Calculated properties

| Crystal | Symmetry | measured | Functional | Remark | Heat of formation [eV/atom] |
|---|---|---|---|---|---|
| CuTiGe | I4/mmm, no. 139 | - | PBEsol+SOC | doubtful: it includes the strain energy of another functional's geometry | -0.51 |
| Au2Cu3 | R-3m, no. 166 | - | optB88-vdW | - | 0.05 |
| Sn3S4Se2 | P3m1 | - | LAK | doubtful: it includes the strain energy of another functional's geometry | -0.44 |
| Pt2NiSi6 | P-3m1 | - | HSE06 hybrid DFT | - | -0.43 |
| CaCd3O4 | Pmmm | - | RPA@r2SCAN | - | -1.78 |
| Nb3VC2N2 | R-3m, no. 166 | - | MS-B86bl | doubtful: it includes the strain energy of another functional's geometry | -0.70 |
| AuIn2 | R-3m | AuIn2 (Fm-3m): formation enthalpy = -18 kcal/mol (298.15 K) | HSE06 hybrid DFT | - | -0.07 |
| Pd3PtAl8 | Pm-3m, no. 221 | - | r2SCAN meta-GGA | - | -0.73 |
| Cu3C | R-3c | - | DFT-LDA | doubtful: it includes the strain energy of another functional's geometry | 0.65 |
| HgMgSe2 | P3m1, no. 156 | - | PET-OMAD-S (machine-learned potential) | - | -0.70 |
| RbKMg2As2 | P4mm | - | DFT (PBEsol) | - | -0.67 |
| WPdSi2 | P4/mmm | - | DFT (PBEsol) | - | -0.22 |
| LaZr3Al8 | P3m1, no. 156 | - | DFT (PBEsol) | - | -0.48 |
| HfP2 | P6/mmm, no. 191 | - | DFT-LDA | - | -0.31 |
| AgAsO2 | P21/m, no. 11 | - | HSE06 hybrid DFT | - | -0.70 |
| MgSc2Sn | P4/mmm, no. 123 | - | LAK | - | -0.36 |